DFT results

Q: What does PBEsol give for the (11-20) surface of Ta2NbVN4 (space group P-6m2) (7.2 Å film)?
A: The E_vac − E_F is 4.3 eV.

Q: What does PBEsol give for the (100) surface of CaAg2Ge2 (space group I4/mmm) (8.6 Å film)?
A: The E_vac − E_F is 4.1 eV.

Task: estimate the r²SCAN result for a (100)-oriented surface of tetragonal SrMnGe (space group P4/nmm) (film 7.9 angstroms in thickness) (remark: doubtful).
Answer: E_vac − E_F 2.9 eV

Q: What does r²SCAN give for a (110)-oriented surface of orthorhombic Mg3Au2In (space group Pmc21) (film 7.9 angstroms in thickness)?
A: The E_vac − E_F is 3.9 eV.

Task: estimate the HSE06 result for the (110) surface of NbW2Mo (space group Fm-3m) (11.2 Å film).
Answer: E_vac − E_F 4.7 eV

Q: What does vdW-DF2 give for a (100)-oriented surface of tetragonal LaPt2ZnSi (space group P4/nmm) (film 4.2 angstroms in thickness)?
A: The E_vac − E_F is 3.9 eV.

Q: What does r2SCAN+rVV10 give for a (001)-oriented surface of orthorhombic ZrPd2Cu (space group Pmmn) (film 9.7 angstroms in thickness)?
A: The E_vac − E_F is 3.9 eV.

Q: What does r²SCAN give for a (001)-oriented surface of orthorhombic CoGa2 (space group Cmcm) (film 22.4 angstroms in thickness)?
A: The E_vac − E_F is 4.3 eV.

Task: estimate the EV93 result for a (001)-oriented surface of monoclinic AuHgS (space group C2/m) (film 6.5 angstroms in thickness).
Answer: E_vac − E_F 4.2 eV

Q: What does HSE06 give for a (001)-oriented surface of orthorhombic HfRhAl (space group Pnma) (film 11.2 angstroms in thickness)?
A: The E_vac − E_F is 3.8 eV.

Task: estimate the r²SCAN result for a (110)-oriented surface of tetragonal Ba2SrZn (space group P4mm) (film 8.5 angstroms in thickness).
Answer: E_vac − E_F 2.4 eV

Q: What does r²SCAN give for a (11-20)-oriented surface of hexagonal ordered Ba0.5Sr0.5Au2 (space group P6/mmm) (film 4.8 angstroms in thickness) (remark: doubtful)?
A: The E_vac − E_F is 4.2 eV.

Task: estimate the r²SCAN result for a (010)-oriented surface of orthorhombic Y2PtSi (space group Amm2) (film 5.9 angstroms in thickness).
Answer: E_vac − E_F 3.7 eV

Task: estimate the PBEsol result for a (110)-oriented surface of tetragonal Ca2Mg3La (space group P4/mmm) (film 11.0 angstroms in thickness).
Answer: E_vac − E_F 3.1 eV

Task: estimate the r2SCAN+rVV10 result for a (110)-oriented surface of orthorhombic Ta2CN (space group Cmc21) (film 12.4 angstroms in thickness).
Answer: E_vac − E_F 3.0 eV

Task: estimate the r²SCAN result for a (110)-oriented surface of tetragonal Mn5Fe2Ni3 (space group P4/mmm) (film 4.0 angstroms in thickness).
Answer: E_vac − E_F 3.9 eV

Task: estimate the PBEsol result for a (10-10)-oriented surface of hexagonal Zr3PdAu2Zn3 (space group P-62m) (film 19.3 angstroms in thickness).
Answer: E_vac − E_F 4.1 eV

Q: What does LDA give for a thin (110)-oriented layer of Sr2PdAg (thickness t ≈ 13 Å)?
A: The E_vac − E_F is 1.9 eV.

Task: estimate the mBEEF result for a (100)-oriented surface of tetragonal TaSiP (space group P4/nmm) (film 6.8 angstroms in thickness).
Answer: E_vac − E_F 4.8 eV

Q: What does HSE12s give for a (11-20)-oriented surface of rhombohedral IrRh2Pt (space group R-3m) (film 4.1 angstroms in thickness)?
A: The E_vac − E_F is 4.5 eV.

Q: What does r²SCAN give for a (100)-oriented surface of triclinic Ag4Al5 (space group P-1) (film 16.1 angstroms in thickness)?
A: The E_vac − E_F is 4.1 eV.

Q: What does HSE06 give for a (101)-oriented surface of tetragonal Hf2MnB2 (space group P4/mbm) (film 4.4 angstroms in thickness)?
A: The E_vac − E_F is 3.6 eV.

Q: What does r²SCAN give for a (001)-oriented surface of monoclinic In2Al (space group C2/c) (film 13.3 angstroms in thickness)?
A: The E_vac − E_F is 4.0 eV.

Task: estimate the HSE06 result for a (010)-oriented surface of orthorhombic ZrInSb2 (space group Amm2) (film 7.9 angstroms in thickness).
Answer: E_vac − E_F 4.3 eV

Task: estimate the PBEsol result for the (100) surface of Zr6AuAg (space group I4/mmm) (6.7 Å film).
Answer: E_vac − E_F 3.9 eV

Task: estimate the PBEsol result for a (11-20)-oriented surface of trigonal ordered Ba0.5Sr0.5PtGa (space group P-3m1) (film 6.5 angstroms in thickness).
Answer: E_vac − E_F 3.1 eV

Task: estimate the LDA result for the (100) surface of Ta2Ni3 (space group P4/nmm) (9.4 Å film).
Answer: E_vac − E_F 4.5 eV

Task: estimate the r²SCAN result for a (100)-oriented surface of tetragonal YRhNiB2C (space group I-4m2) (film 5.4 angstroms in thickness).
Answer: E_vac − E_F 4.1 eV

Task: estimate the PBEsol result for a (110)-oriented surface of cubic Sr2InSn (space group Fm-3m) (film 11.3 angstroms in thickness).
Answer: E_vac − E_F 2.9 eV

Q: What does HSE06 give for a thin (001)-oriented layer of CoRh2Te4 (thickness t ≈ 12 Å (ordered-cell indices)) (remark: doubtful)?
A: The E_vac − E_F is 4.7 eV.

Q: What does HISS give for a (100)-oriented surface of tetragonal Mg2ZrRh (space group I4/mmm) (film 4.3 angstroms in thickness)?
A: The E_vac − E_F is 3.6 eV.

Q: What does PBEsol give for a (100)-oriented surface of monoclinic Ag8In2Sn (space group C2/m) (film 14.3 angstroms in thickness)?
A: The E_vac − E_F is 4.3 eV.